## barium tantalum oxide (Ba$_{13}$Ta$_{16}$O$_{48}$) (P$\bar{6}$m2), (10$\bar{1}$0) face
r2SCAN results
surface energy γ: 0.90 J m-2

## V3RuSi8 (P4/mmm), (001) surface
LDA results
surface energy γ: 2.42 J m-2

## silver titanium ruthenium oxide (AgTiRuO$_6$) (Cmmm), (010) face
r2SCAN results
surface energy γ: 0.56 J m-2

## Ni-Pd compound Ni$_2$Pd$_3$ (C2/c), (100) face
r2SCAN results
surface energy γ: 1.55 J m-2

## NaCu4Cd2ZnGa4 (P4/mbm), (111) surface
r2SCAN results
surface energy γ: 0.86 J m-2

## manganese iron rhodium antimonide (Mn$_2$FeRh$_4$Sb) (P4/mmm), (001) face
r2SCAN results
surface energy γ: 2.05 J m-2

## Ti3BO (Cmcm), (010) surface
r2SCAN results
surface energy γ: 2.06 J m-2

## α-cristobalite silicon(IV) oxide (113) surface
r2SCAN results
surface energy γ: 1.79 J m-2
lab value: SiO2 (amorphous): mean surface energy = 0.26 J/m² (296 K, total surface energy, anhydrous, heat of solution)

## HfNiPd (P4/nmm), (110) surface, no spin
r2SCAN results
surface energy γ: 1.65 J m-2

## Sc4Se3SCl4 (P21/m), (10-2) surface
r²SCAN+D4 results
surface energy γ: 0.15 J m-2

## scandium hafnium silicide (Sc$_2$Hf$_3$Si$_3$) (P6$_3$/mcm), (10$\bar{1}$1) face
r2SCAN results
surface energy γ: 1.99 J m-2

## calcium cadmium sulfide (Ca$_3$CdS$_4$) (Pm$\bar{3}$m), (100) face
r2SCAN results
surface energy γ: 0.42 J m-2

## RePt4 (I4/m), (121) surface
r2SCAN results
surface energy γ: 2.07 J m-2

## niobium sulfide (Nb$_3$S$_5$) (P4$_2$/n), (101) face
r2SCAN results
surface energy γ: 0.37 J m-2

## HfGaSb (P4/nmm), (001) surface
r²SCAN+rVV10 results
surface energy γ: 0.78 J m-2

## Pt-Cd compound PtCd (P2$_1$3), (110) face
r2SCAN results
surface energy γ: 1.05 J m-2